At the DFT-HSE06 level, the Sn-W pair (Sn_Hf–W_Hf) in monoclinic HfO2 (charge 0, spin 1, about C1 symmetry, nucleus: O with 1 W at 2.02 Å and 2 Hf at 2.06 to 2.15 Å, 2.02 Å from the atom with the most spin) shows an oxygen-17 hyperfine interaction tensor eigenvalue closest to zero of -0.20 MHz, a principal component of A(¹⁷O) with the second-largest magnitude of 2.88 MHz, a ¹⁷O principal hyperfine coupling constant (largest in magnitude) of -5.44 MHz and an A_iso^core(¹⁷O) of 1.38 MHz.